Computed values

Calculations on CsNa2SbSe4 (space group I-42m) (+1.6% uniaxial strain along [100]) with DD-r2SCANH yield a calculated VBM–CBM gap of 3.44 eV.
Calculations on SnSi<sub>3</sub>S<sub>8</sub> (space group C2) with PBEsol+D3(BJ) (remark: doubtful: it includes the strain energy of another functional's geometry) yield an enthalpy of formation of -0.67 eV atom⁻¹.
Calculations on SnAlBa₂P (space group P2₁/m) with DFT-HSE06 yield a calculated E<sub>g</sub>^dir of 0.829 eV.
With AM05, we obtain for PtAs (space group P63/mmc) a C<sub>13</sub> of 121.3 GPa, a C<sub>33</sub> of 328.4 GPa, a C<sub>44</sub> of 13.80 GPa and a Voigt-Reuss-Hill Poisson ratio ν<sub>VRH</sub> of 0.420.
With PET-OMAD-S (machine-learned potential), we obtain for SrZrSb<sub>2</sub> (space group R-3m) a C<sub>44</sub> of 46.83 GPa, a Voigt-Reuss-Hill Poisson ratio ν<sub>VRH</sub> of 0.280, an aggregate compressional wave velocity V<sub>P</sub> of 3.970 km s⁻¹, a transverse elastic wave velocity in the polycrystal of 2.193 km s⁻¹ and a Debye temperature derived from elastic moduli of 236.3 K.
Calculations on LiAgCu4Ga2S8 (space group Amm2) (at 10 GPa) with optPBE-vdW yield a near-Fermi-level density of states (DOS, window half-width ≈ 0.4 eV) of 0.597 states/eV per atom.
With HSE12, we obtain for Ti<sub>2</sub>ZrMoS<sub>8</sub> (space group P2/m) a total magnetic moment per atom of 0.17 μB per atom.
With DFT-r2SCAN, we obtain for Ni2Ge3 (space group C2/c) a calculated VBM–CBM gap of 0.00 eV.